DFT (r2SCAN) run on LiSb(BO3)2 (space group Pc) finished: computed direct gap Eg^dir = 4.43 eV
DFT (r2SCAN) run on intermetallic GdHg3 (space group Pm-3m) finished: maximum local magnetic moment = 7.40 Bohr magnetons, saturation magnetic polarisation Js = 0.00 T, magnitude of the spin polarization at the Fermi level = 0.0 %, energy gain of the FM state over the most stable alternative spin configuration = -28.3 meV per magnetic atom
DFT (r2SCAN) run on Li2CoOSe (space group Pmma) finished: formation energy = -1.31 eV/atom
DFT-PBE run on lanthanum manganese iodide (La2Mn2I) (space group P4/mbm) finished: maximum local magnetic moment = 3.00 Bohr magnetons, saturation magnetic polarisation Js = 0.49 T, magnitude of the spin polarization at the Fermi level = 49 %, energy gain of the FM state over the most stable alternative spin configuration = 33 meV per magnetic atom
DFT (r2SCAN) run on calcium orthovanadate (space group R-3m) finished: formation energy = -3.08 eV/atom [experimental value: Ca3V2O8 (R3c): formation enthalpy = -3782.5 kJ/mol, or -3.0156 eV/atom (298 K)]
DFT (r2SCAN) run on intermetallic Rb2PbBi2 (space group Ibam), spin-unpolarized finished: formation energy = -0.33 eV/atom
DFT (r2SCAN) run on Cs2CdPdBr6 (space group Fm-3m) finished: density ρ = 4.99 g/cm^3, ΔE vs. competing phases = 44 meV atom⁻¹, energy of cohesion = 2.71 eV/atom, electronic DOS g(EF) = 0.05 per eV per atom
DFT (r2SCAN) run on LaMnSiH (space group P4/nmm) finished: formation energy = -0.71 eV/atom
hybrid DFT (HSE06) run on K2O (space group Imma) finished: formation energy = -0.82 eV/atom [experimental value: K2O (anti-fluorite, Fm-3m): formation enthalpy = -86.4 kcal/mol (298 K)]
hybrid DFT (HSE06) run on europium gallium hydride (EuGa2H8) (space group P-1) finished: Eg (HSE06) = 2.74 eV
DFT (r2SCAN) run on Pa2USb2N3 (space group P4/nmm) (remark: the magnetic order is undecided) finished: magnetization M = 0.36 μ_B/atom
DFT-PBE run on intermetallic LuMgRhSn (space group F-43m) finished: magnetization M = 0.00 μ_B/atom